V(O) in GaInO4Zn in P2/m, #10 (with an ordered cation distribution, O site with local environment 1 Ga + 3 In, mean neighbour distance 2.15 Å, net spin moment 0 μB when the charge is +2 and 1 μB when it is +1, in a metastable geometry when it is +1) was studied in DD-r²SCAN (remark: one charge is never the lowest (negative U); such values missed their lab check), where its ΔE_rel at q = +2, initial geometry q = +1 equals 1.06 eV, its Huang–Rhys S of the final charge state +2 after a vertical transition at the geometry of charge state +1 equals 41, its accepting-mode phonon energy ħΩ for charge state +2, along the +2/+1 configuration coordinate equals 22 meV, its accepting-mode phonon energy ħΩ for charge state +1, along the +2/+1 configuration coordinate equals 20 meV and its emission linewidth at 0 K for hole capture by the +1 charge state equals 0.45 eV.
The (C(O) + H(i)) complex in m-HfO2 (O site surrounded by 4 Hf atoms averaging 2.20 Å away, m_tot(q = 0) = 1 μB, m_tot(q = -1) = 0 μB, q = 0 not in its ground-state configuration) was studied in HSE06 hybrid DFT (remark: one charge is never the lowest (negative U); such values missed their lab check), where its ΔE_rel at q = 0, initial geometry q = -1 equals 1.03 eV, its Huang–Rhys S of the final charge state 0 after a vertical transition at the geometry of charge state -1 equals 27, its accepting-mode phonon energy ħΩ for charge state 0, along the 0/-1 configuration coordinate equals 32 meV, its ΔE_rel at q = -1, initial geometry q = 0 equals 1.07 eV, its Huang–Rhys S of the final charge state -1 after a vertical transition at the geometry of charge state 0 equals 27 and its accepting-mode phonon energy ħΩ for charge state -1, along the 0/-1 configuration coordinate equals 34 meV.
Te on O's site in alpha-quartz SiO2 in P3221 (net spin 2 μB at charge +2 and 1 μB at charge +1, in a metastable form at charge +2) was studied in r2SCAN meta-GGA (remark: such values missed their lab check), where its ΔE_rel at q = +1, initial geometry q = +2 equals 1.66 eV.
Within HSE06 hybrid DFT, Ir(i) in beta-N4Si3 (total magnetic moment 0 μB for q = +3 and 1 μB for q = +2) (remark: such values missed their lab check) is found to have a ΔE_rel at q = +3, initial geometry q = +2 of 1.17 eV, a Huang–Rhys S of the final charge state +3 after a vertical transition at the geometry of charge state +2 of 19, an accepting-mode phonon energy ħΩ for charge state +3, along the +3/+2 configuration coordinate of 55 meV, a ΔE_rel at q = +2, initial geometry q = +3 of 1.14 eV, a Huang–Rhys S of the final charge state +2 after a vertical transition at the geometry of charge state +3 of 22 and an accepting-mode phonon energy ħΩ for charge state +2, along the +3/+2 configuration coordinate of 46 meV.
Within HISS, Si(C) in 4H-CSi in P63mc, #186 (at the k site of C, total magnetic moment 1 μ_B for q = +1 and 0 μ_B for q = 0) (remark: such values missed their lab check) is found to have a ΔE_rel at q = +1, initial geometry q = 0 of 0.39 eV, a Huang–Rhys S of the final charge state +1 after a vertical transition at the geometry of charge state 0 of 5.3, an accepting-mode phonon energy ħΩ for charge state +1, along the +1/0 configuration coordinate of 65 meV, a ΔE_rel at q = 0, initial geometry q = +1 of 0.46 eV, a Huang–Rhys S of the final charge state 0 after a vertical transition at the geometry of charge state +1 of 5.7 and an accepting-mode phonon energy ħΩ for charge state 0, along the +1/0 configuration coordinate of 74 meV.
Interstitial vanadium (V, which isn't a vacancy) in diamond cubic Si in Fd-3m (net spin 3 μB at charge +2 and 4 μB at charge +1) was studied in DD-r²SCAN (remark: this level is far from its measurements; such values missed their lab check), where its ΔE_rel at q = +2, initial geometry q = +1 equals 0.02 eV, its Huang–Rhys S of the final charge state +2 after a vertical transition at the geometry of charge state +1 equals 0.58, its accepting-mode phonon energy ħΩ for charge state +2, along the +2/+1 configuration coordinate equals 32 meV, its ΔE_rel at q = +1, initial geometry q = +2 equals 0.02 eV, its Huang–Rhys S of the final charge state +1 after a vertical transition at the geometry of charge state +2 equals 0.57 and its accepting-mode phonon energy ħΩ for charge state +1, along the +2/+1 configuration coordinate equals 32 meV.
O(i) in alpha-Al2O3 (total magnetic moment 0 μB for q = 0 and 1 μB for q = -1) was studied in HISS (remark: one charge is never the lowest (negative U); such values missed their lab check), where its ΔE_rel at q = 0, initial geometry q = -1 equals 3.53 eV, its Huang–Rhys S of the final charge state 0 after a vertical transition at the geometry of charge state -1 equals 53, its accepting-mode phonon energy ħΩ for charge state 0, along the 0/-1 configuration coordinate equals 64 meV, its accepting-mode phonon energy ħΩ for charge state -1, along the 0/-1 configuration coordinate equals 66 meV and its emission linewidth at 0 K for hole capture by the -1 charge state equals 0.92 eV.
Pt on Ga's site in wurtzite GaN in P63mc (net spin 1 μB at charge +2 and 2 μB at charge +1) was studied in HISS (remark: such values missed their lab check), where its ΔE_rel at q = +2, initial geometry q = +1 equals 0.57 eV, its Huang–Rhys S of the final charge state +2 after a vertical transition at the geometry of charge state +1 equals 14, its accepting-mode phonon energy ħΩ for charge state +2, along the +2/+1 configuration coordinate equals 34 meV, its ΔE_rel at q = +1, initial geometry q = +2 equals 0.63 eV, its Huang–Rhys S of the final charge state +1 after a vertical transition at the geometry of charge state +2 equals 15 and its accepting-mode phonon energy ħΩ for charge state +1, along the +2/+1 configuration coordinate equals 36 meV.